{"formula": "brownmillerite Sr2In2O5", "sg": "Ima2", "xc": "TPSS", "remark": "doubtful", "reciprocal of the direction-averaged inverse hole effective mass [mₑ]": 0.747}
{"formula": "SrY2SnO6", "sg": "R32", "xc": "DFT-r2SCAN", "remark": "doubtful", "reciprocal of the direction-averaged inverse hole effective mass [mₑ]": 2.541}